Relaxed structures from a DFT study of Pb on Ge's site at the 90° Shockley partial in Ge (Fd-3m)

They can include metastable forms and reference structures, such as a clean host or a free molecule. Learned potentials proposed many of the starting structures, and made any amorphous part.

The defect in the dipole's cell (Ge575Pb, charge +2), relaxed in r2SCAN:
576
Lattice="19.6782 -19.7375 0.0104 21.9969 19.7375 -0.0297 0 0 16.0607" pbc="T T T"
Ge 20.501 -16.854 0.014
Ge 22.785 -16.022 0.014
Ge 15.729 -13.564 0.011
Ge 22.687 -13.561 0.009
Ge 18.048 -12.738 0.012
Ge 24.968 -12.701 0.006
Ge 11.007 -10.296 0.017
Ge 18.015 -10.268 0.009
Ge 24.934 -10.259 0.002
Ge 20.337 -9.452 0.006
Ge 20.368 -6.986 0.007
Ge 27.245 -7.016 -0.007
Ge 15.727 -6.16 0.002
Ge 22.692 -6.165 0.002
Ge 29.548 -6.23 0.014
Ge 8.615 -6.144 0.009
Ge 29.566 -3.796 0.021
Ge 8.531 -3.667 -0.002
Ge 15.83 -3.689 0.004
Ge 22.801 -3.7 0.005
Ge 3.835 -2.877 0.021
Ge 18.201 -2.88 0.002
Ge 25.132 -2.88 -0.007
Ge 18.519 -0.426 0.01
Ge 1.136 0.415 0.029
Ge 20.851 0.416 -0.01
Ge 35.515 2.816 0.003
Ge 7.674 2.919 -0.004
Ge 21.153 2.871 0.002
Ge 14.359 3.019 0.016
Ge 30.619 3.582 0.022
Ge 23.499 3.7 -0.001
Ge 37.821 3.704 -0.007
Ge 16.662 3.763 0.003
Ge 30.652 6.089 0.01
Ge 16.725 6.201 0.006
Ge 23.614 6.165 0
Ge 32.999 6.936 -0.01
Ge 19.03 7.004 -0.002
Ge 25.954 6.974 0.001
Ge 25.987 9.446 -0.002
Ge 12.158 9.459 -0.015
Ge 19.052 9.456 0.001
Ge 14.46 10.254 0.02
Ge 21.356 10.28 -0.007
Ge 28.318 10.264 0.008
Ge 14.431 12.689 0.05
Ge 21.32 12.742 -0.01
Ge 28.293 12.742 -0.005
Ge 16.721 13.51 -0.02
Ge 23.626 13.564 -0.011
Ge 23.527 16.027 -0.014
Ge 18.898 16.837 -0.021
Ge 31.88 -3.127 0.104
Ge 3.499 -0.411 0.082
Ge 7.953 0.449 0.073
Ge 13.925 0.642 0.275
Pb 32.41 -0.568 0.658
Ge 11.604 0.649 1.305
Ge 34.902 -0.612 1.804
Ge 11.043 3.001 1.843
Ge 12.197 -6.084 1.943
Ge 12.233 -3.579 1.876
Ge 24.335 0.404 1.939
Ge 8.717 7.066 1.939
Ge 17.041 -16.853 2.02
Ge 19.338 -16.017 2.023
Ge 19.228 -13.556 2.017
Ge 26.122 -13.525 1.999
Ge 14.5 -12.796 2.018
Ge 21.532 -12.734 2.014
Ge 14.497 -10.298 2.01
Ge 21.495 -10.272 2.011
Ge 28.375 -10.248 1.982
Ge 16.835 -9.464 2.018
Ge 30.691 -9.494 2.002
Ge 9.839 -9.435 2.025
Ge 23.799 -9.442 2.011
Ge 30.683 -7.074 2.007
Ge 16.869 -6.983 2.021
Ge 23.825 -6.986 2.011
Ge 9.845 -6.926 2.012
Ge 19.213 -6.172 2.015
Ge 26.136 -6.172 2.002
Ge 5.037 -3.686 2.034
Ge 19.322 -3.701 2.021
Ge 26.229 -3.714 2.007
Ge 35.237 -3.017 2.013
Ge 21.669 -2.877 2.008
Ge 28.542 -2.912 2.041
Ge 7.36 -2.827 2.043
Ge 14.675 -2.817 1.988
Ge 21.963 -0.419 1.99
Ge 28.758 -0.439 1.984
Ge 17.487 0.421 2.039
Ge 39.372 0.418 1.982
Ge 4.265 2.888 2.015
Ge 17.719 2.88 2.015
Ge 24.659 2.859 1.995
Ge 34.169 3.526 2.008
Ge 27.053 3.645 1.99
Ge 20.039 3.702 2.01
Ge 6.512 3.768 1.981
Ge 13.273 3.896 1.997
Ge 27.131 6.129 1.997
Ge 34.156 6.051 1.996
Ge 20.15 6.163 2.007
Ge 13.3 6.303 2.01
Ge 29.492 6.926 2.035
Ge 15.611 7.032 2.013
Ge 22.468 6.993 2.004
Ge 29.508 9.43 2.012
Ge 15.613 9.461 2.023
Ge 22.505 9.458 2.004
Ge 17.908 10.279 2.006
Ge 24.825 10.28 2.002
Ge 17.866 12.727 2.003
Ge 24.8 12.749 2
Ge 20.157 13.556 1.998
Ge 27.12 13.581 2.002
Ge 20.052 16.011 1.989
Ge 22.336 16.847 1.991
Ge 22.02 19.313 1.998
Ge 32.977 -6.284 2.104
Ge 32.959 -3.857 2.146
Ge 15.175 -0.385 2.086
Ge 4.675 0.435 2.087
Ge 31.685 2.819 2.138
Ge 7.087 -0.355 2.197
Ge 30.968 0.47 2.589
Ge 11.741 -0.358 3.606
Ge 11.131 -2.766 3.91
Ge 35.83 0.371 3.873
Ge 9.89 3.853 3.864
Ge 9.872 6.276 3.923
Ge 20.51 -16.849 4.03
Ge 22.793 -16.012 4.031
Ge 15.726 -13.578 4.021
Ge 22.686 -13.557 4.022
Ge 18.045 -12.748 4.022
Ge 24.976 -12.729 4.016
Ge 11.006 -10.299 4.028
Ge 18.015 -10.28 4.021
Ge 24.934 -10.282 4.014
Ge 20.336 -9.461 4.018
Ge 27.229 -9.466 3.996
Ge 13.332 -9.428 4.009
Ge 20.368 -6.996 4.018
Ge 27.229 -7.036 4.007
Ge 13.349 -6.924 3.986
Ge 29.541 -6.305 4.01
Ge 22.686 -6.17 4.016
Ge 8.685 -6.056 4.03
Ge 15.709 -6.132 4.026
Ge 29.563 -3.897 4.026
Ge 36.337 -3.784 4.043
Ge 22.791 -3.71 4.014
Ge 15.785 -3.649 4.035
Ge 8.673 -3.534 4.023
Ge 3.807 -2.885 4.03
Ge 18.177 -2.866 4.029
Ge 25.11 -2.889 4.01
Ge 3.479 -0.42 4.035
Ge 25.316 -0.429 4
Ge 38.215 -0.434 3.957
Ge 1.153 0.423 4.011
Ge 20.865 0.414 4.032
Ge 27.621 0.381 3.964
Ge 28.156 2.816 4.042
Ge 35.495 2.833 3.989
Ge 14.294 2.908 3.981
Ge 21.165 2.871 4.014
Ge 7.623 3.018 4.014
Ge 16.606 3.709 4.017
Ge 23.512 3.697 4.001
Ge 37.815 3.691 3.99
Ge 16.702 6.164 4.019
Ge 23.625 6.168 4.006
Ge 32.996 6.931 4.013
Ge 19.011 6.981 4.012
Ge 25.968 6.981 4.001
Ge 12.162 7.068 4.015
Ge 19.041 9.437 4.01
Ge 12.153 9.487 4.021
Ge 26.005 9.463 4.004
Ge 14.47 10.235 4.041
Ge 21.345 10.269 4.011
Ge 28.342 10.298 4.012
Ge 21.311 12.731 4.007
Ge 28.341 12.794 4.004
Ge 16.726 13.512 4.028
Ge 23.615 13.554 4.004
Ge 23.507 16.014 3.998
Ge 18.905 16.842 4
Ge 18.496 -0.411 4.087
Ge 14.034 0.445 4.065
Ge 30.635 6.116 4.094
Ge 14.452 12.657 4.074
Ge 31.789 -2.986 4.166
Ge 30.59 3.621 4.17
Ge 8.052 0.63 4.298
Ge 31.197 -0.65 4.79
Ge 10.362 0.638 5.34
Ge 28.873 -0.651 5.776
Ge 10.924 2.98 5.872
Ge 17.019 -16.862 6.034
Ge 19.323 -16.028 6.037
Ge 19.218 -13.565 6.034
Ge 26.121 -13.509 6.038
Ge 14.55 -12.74 6.028
Ge 21.524 -12.744 6.032
Ge 14.522 -10.262 6.014
Ge 21.485 -10.284 6.029
Ge 28.382 -10.257 6
Ge 23.789 -9.461 6.021
Ge 30.685 -9.462 6.035
Ge 9.837 -9.44 6.037
Ge 16.854 -9.448 6.025
Ge 16.884 -6.977 6.023
Ge 23.807 -7.011 6.024
Ge 30.677 -7.039 6.04
Ge 9.844 -6.936 6.034
Ge 19.223 -6.169 6.024
Ge 26.112 -6.21 6.016
Ge 12.191 -6.091 6.009
Ge 26.167 -3.774 6.022
Ge 5.02 -3.707 6.027
Ge 19.334 -3.705 6.025
Ge 12.22 -3.588 5.985
Ge 28.467 -3.032 6.01
Ge 21.678 -2.877 6.023
Ge 35.172 -2.925 6.022
Ge 7.324 -2.821 6.019
Ge 34.898 -0.454 5.955
Ge 21.964 -0.42 6.039
Ge 24.289 0.426 6.023
Ge 39.379 0.413 5.955
Ge 4.271 2.901 6.028
Ge 17.706 2.871 6.027
Ge 24.627 2.879 6.024
Ge 13.234 3.74 5.998
Ge 20.036 3.695 6.018
Ge 26.998 3.691 6.022
Ge 34.316 3.671 6.029
Ge 6.524 3.792 6.043
Ge 34.227 6.147 6.016
Ge 13.269 6.186 6.007
Ge 20.147 6.16 6.02
Ge 27.108 6.163 6.023
Ge 8.732 7.047 5.957
Ge 15.578 6.983 6.029
Ge 22.47 6.982 6.015
Ge 15.599 9.423 6.044
Ge 22.504 9.448 6.015
Ge 29.494 9.468 6.034
Ge 17.901 10.241 6.021
Ge 24.826 10.266 6.013
Ge 17.876 12.685 6.019
Ge 24.795 12.736 6.009
Ge 20.156 13.552 6.014
Ge 27.113 13.564 6.01
Ge 20.062 16.013 6.009
Ge 22.347 16.849 6.009
Ge 22.056 19.321 5.99
Ge 32.977 -6.264 6.078
Ge 32.948 -3.837 6.122
Ge 14.63 -2.816 6.067
Ge 6.808 -0.383 6.128
Ge 4.507 0.432 6.067
Ge 17.316 0.426 6.096
Ge 31.989 2.812 6.137
Ge 29.455 6.986 6.062
Ge 14.892 -0.348 6.204
Ge 32.623 0.399 6.445
Ge 10.23 -0.39 7.619
Ge 10.855 -2.802 7.917
Ge 27.906 0.349 7.856
Ge 36.041 0.376 7.93
Ge 9.892 3.84 7.912
Ge 20.507 -16.852 8.045
Ge 22.79 -16.018 8.044
Ge 15.729 -13.564 8.042
Ge 22.692 -13.556 8.039
Ge 18.048 -12.738 8.043
Ge 24.973 -12.693 8.036
Ge 11.005 -10.294 8.047
Ge 18.014 -10.268 8.039
Ge 24.943 -10.248 8.032
Ge 13.341 -9.454 8.024
Ge 20.336 -9.452 8.036
Ge 27.247 -9.433 8.007
Ge 13.373 -6.966 8.001
Ge 20.366 -6.986 8.038
Ge 27.265 -6.991 8.023
Ge 15.726 -6.16 8.032
Ge 22.689 -6.166 8.032
Ge 29.574 -6.192 8.043
Ge 8.615 -6.142 8.039
Ge 36.323 -3.795 8.007
Ge 8.532 -3.666 8.029
Ge 15.829 -3.689 8.035
Ge 22.795 -3.7 8.036
Ge 18.198 -2.881 8.033
Ge 25.123 -2.879 8.025
Ge 18.513 -0.426 8.044
Ge 25.493 -0.43 7.961
Ge 38.347 -0.435 7.984
Ge 20.843 0.417 8.026
Ge 28.2 2.816 7.986
Ge 35.522 2.816 8.035
Ge 7.674 2.919 8.026
Ge 21.149 2.872 8.033
Ge 14.36 3.017 8.046
Ge 23.494 3.703 8.031
Ge 37.826 3.705 8.025
Ge 16.663 3.759 8.033
Ge 30.645 6.097 8.042
Ge 16.727 6.196 8.035
Ge 23.61 6.167 8.031
Ge 9.865 6.263 7.966
Ge 32.995 6.938 8.02
Ge 12.166 7.035 8.008
Ge 19.031 7.002 8.029
Ge 25.95 6.978 8.032
Ge 25.985 9.449 8.029
Ge 12.159 9.457 8.014
Ge 19.054 9.453 8.032
Ge 14.461 10.252 8.047
Ge 21.357 10.278 8.024
Ge 28.313 10.274 8.041
Ge 21.323 12.739 8.021
Ge 28.291 12.749 8.027
Ge 16.724 13.505 8.012
Ge 23.628 13.562 8.019
Ge 23.529 16.025 8.018
Ge 18.899 16.832 8.012
Ge 29.608 -3.746 8.052
Ge 3.837 -2.877 8.052
Ge 3.507 -0.411 8.114
Ge 1.149 0.417 8.063
Ge 7.954 0.45 8.102
Ge 30.614 3.592 8.064
Ge 14.433 12.687 8.075
Ge 31.92 -2.98 8.167
Ge 13.925 0.64 8.306
Ge 32.491 -0.639 8.711
Ge 11.605 0.648 9.335
Ge 34.8 -0.633 9.764
Ge 12.233 -3.578 9.907
Ge 11.043 3 9.873
Ge 17.047 -16.854 10.049
Ge 19.23 -13.555 10.047
Ge 26.123 -13.524 10.029
Ge 14.5 -12.795 10.047
Ge 21.534 -12.733 10.044
Ge 14.497 -10.297 10.04
Ge 21.496 -10.272 10.04
Ge 28.375 -10.248 10.011
Ge 16.834 -9.464 10.048
Ge 30.691 -9.497 10.03
Ge 23.8 -9.44 10.041
Ge 30.681 -7.077 10.034
Ge 23.827 -6.986 10.039
Ge 9.845 -6.924 10.043
Ge 19.212 -6.171 10.046
Ge 26.137 -6.17 10.03
Ge 12.197 -6.082 9.974
Ge 26.228 -3.715 10.033
Ge 35.223 -3.024 10.036
Ge 21.666 -2.876 10.04
Ge 14.675 -2.817 10.02
Ge 21.959 -0.418 10.025
Ge 28.781 -0.449 9.977
Ge 24.328 0.407 9.974
Ge 39.386 0.42 10.007
Ge 4.267 2.889 10.045
Ge 17.718 2.879 10.048
Ge 24.654 2.862 10.025
Ge 34.169 3.53 10.029
Ge 27.047 3.649 10.018
Ge 20.038 3.702 10.042
Ge 6.513 3.769 10.011
Ge 13.274 3.895 10.027
Ge 27.128 6.133 10.027
Ge 34.156 6.053 10.022
Ge 20.149 6.163 10.04
Ge 13.3 6.301 10.04
Ge 15.613 7.027 10.04
Ge 22.467 6.993 10.037
Ge 8.717 7.066 9.968
Ge 29.505 9.438 10.041
Ge 15.616 9.455 10.047
Ge 22.505 9.458 10.036
Ge 17.908 10.277 10.037
Ge 24.825 10.28 10.034
Ge 17.869 12.725 10.034
Ge 24.801 12.749 10.032
Ge 20.159 13.552 10.028
Ge 27.12 13.583 10.035
Ge 20.054 16.007 10.019
Ge 22.337 16.845 10.021
Ge 22.03 19.312 10.026
Ge 19.342 -16.015 10.053
Ge 9.838 -9.433 10.055
Ge 16.869 -6.983 10.052
Ge 32.972 -6.288 10.12
Ge 5.039 -3.686 10.066
Ge 19.32 -3.701 10.053
Ge 28.539 -2.913 10.065
Ge 7.362 -2.827 10.074
Ge 15.174 -0.385 10.119
Ge 4.681 0.436 10.118
Ge 17.486 0.421 10.074
Ge 31.703 2.766 10.134
Ge 29.485 6.938 10.06
Ge 32.956 -3.863 10.17
Ge 7.091 -0.355 10.228
Ge 31.072 0.357 10.402
Ge 11.74 -0.357 11.638
Ge 35.801 0.356 11.847
Ge 11.13 -2.766 11.941
Ge 9.89 3.852 11.894
Ge 15.724 -13.58 12.049
Ge 24.976 -12.73 12.046
Ge 18.016 -10.28 12.05
Ge 24.933 -10.283 12.044
Ge 20.336 -9.461 12.047
Ge 27.228 -9.468 12.026
Ge 13.332 -9.427 12.038
Ge 20.37 -6.995 12.048
Ge 27.228 -7.039 12.036
Ge 13.349 -6.923 12.016
Ge 29.539 -6.311 12.036
Ge 22.688 -6.167 12.044
Ge 29.563 -3.904 12.047
Ge 22.795 -3.706 12.043
Ge 25.115 -2.885 12.036
Ge 25.349 -0.425 12.017
Ge 38.203 -0.437 11.956
Ge 1.159 0.424 12.038
Ge 27.666 0.379 11.974
Ge 35.491 2.826 12.006
Ge 14.294 2.908 12.013
Ge 21.165 2.871 12.046
Ge 7.623 3.018 12.045
Ge 16.605 3.709 12.049
Ge 23.512 3.698 12.034
Ge 37.812 3.688 12.016
Ge 23.625 6.168 12.039
Ge 9.872 6.276 11.953
Ge 32.997 6.929 12.039
Ge 19.011 6.981 12.044
Ge 25.968 6.982 12.032
Ge 12.162 7.068 12.044
Ge 19.041 9.437 12.041
Ge 12.152 9.486 12.048
Ge 26.005 9.463 12.035
Ge 21.345 10.269 12.042
Ge 28.342 10.298 12.044
Ge 21.311 12.73 12.038
Ge 28.341 12.794 12.036
Ge 23.615 13.553 12.036
Ge 23.508 16.014 12.029
Ge 18.904 16.843 12.026
Ge 20.511 -16.849 12.06
Ge 22.794 -16.012 12.061
Ge 22.686 -13.557 12.052
Ge 18.044 -12.75 12.051
Ge 11.005 -10.3 12.057
Ge 8.685 -6.056 12.062
Ge 15.709 -6.132 12.057
Ge 36.331 -3.772 12.073
Ge 15.785 -3.649 12.066
Ge 8.673 -3.535 12.055
Ge 3.808 -2.885 12.062
Ge 18.177 -2.865 12.061
Ge 3.483 -0.42 12.065
Ge 18.497 -0.41 12.12
Ge 14.031 0.446 12.097
Ge 20.867 0.414 12.067
Ge 28.159 2.817 12.063
Ge 30.592 3.61 12.149
Ge 30.637 6.105 12.098
Ge 16.701 6.165 12.051
Ge 14.471 10.228 12.061
Ge 14.455 12.648 12.086
Ge 16.722 13.519 12.052
Ge 31.798 -3.016 12.185
Ge 8.052 0.629 12.33
Ge 31.228 -0.66 12.676
Ge 10.361 0.638 13.372
Ge 28.929 -0.651 13.779
Ge 10.924 2.981 13.903
Ge 14.525 -10.257 14.043
Ge 28.379 -10.261 14.029
Ge 26.114 -6.208 14.044
Ge 12.191 -6.092 14.04
Ge 26.175 -3.768 14.046
Ge 12.22 -3.589 14.015
Ge 28.479 -3.03 14.032
Ge 34.921 -0.442 13.96
Ge 24.317 0.421 14.047
Ge 39.37 0.413 13.963
Ge 13.234 3.742 14.029
Ge 20.036 3.695 14.05
Ge 27.005 3.688 14.049
Ge 34.323 3.683 14.049
Ge 13.268 6.188 14.038
Ge 34.235 6.155 14.044
Ge 8.731 7.043 13.987
Ge 22.47 6.982 14.047
Ge 22.504 9.449 14.047
Ge 17.899 10.245 14.049
Ge 24.826 10.266 14.045
Ge 17.871 12.691 14.045
Ge 24.795 12.736 14.041
Ge 20.154 13.554 14.043
Ge 27.113 13.563 14.042
Ge 20.06 16.016 14.038
Ge 22.346 16.85 14.037
Ge 22.05 19.321 14.009
Ge 17.014 -16.862 14.06
Ge 19.32 -16.029 14.065
Ge 19.217 -13.566 14.063
Ge 26.119 -13.511 14.069
Ge 14.555 -12.734 14.056
Ge 21.523 -12.745 14.061
Ge 21.484 -10.283 14.059
Ge 23.788 -9.461 14.05
Ge 30.682 -9.467 14.064
Ge 9.838 -9.444 14.067
Ge 16.856 -9.445 14.055
Ge 16.886 -6.975 14.053
Ge 23.808 -7.009 14.053
Ge 30.673 -7.046 14.068
Ge 9.844 -6.938 14.065
Ge 32.984 -6.298 14.094
Ge 19.226 -6.168 14.054
Ge 32.953 -3.884 14.13
Ge 5.02 -3.707 14.059
Ge 19.338 -3.704 14.056
Ge 21.683 -2.875 14.053
Ge 35.158 -2.922 14.054
Ge 7.324 -2.821 14.05
Ge 14.63 -2.816 14.098
Ge 21.983 -0.42 14.066
Ge 4.505 0.431 14.099
Ge 17.315 0.427 14.128
Ge 4.269 2.901 14.059
Ge 17.705 2.873 14.059
Ge 24.635 2.876 14.053
Ge 31.985 2.86 14.114
Ge 6.523 3.79 14.073
Ge 20.147 6.16 14.051
Ge 27.112 6.159 14.051
Ge 15.576 6.987 14.059
Ge 29.464 6.968 14.082
Ge 15.596 9.428 14.073
Ge 29.498 9.456 14.06
Ge 6.807 -0.383 14.16
Ge 14.891 -0.348 14.235
Ge 32.648 0.474 14.248
Ge 10.23 -0.39 15.651
Ge 10.855 -2.803 15.948
Ge 27.948 0.346 15.881
Ge 9.892 3.841 15.943
Ge 27.236 -9.451 16.038
Ge 13.374 -6.966 16.031
Ge 36.32 -3.789 16.036
Ge 25.521 -0.434 15.99
Ge 38.355 -0.429 16
Ge 36.052 0.378 15.962
Ge 28.206 2.814 16.014
Ge 9.864 6.263 15.997
Ge 12.165 7.037 16.04
Ge 13.342 -9.454 16.054
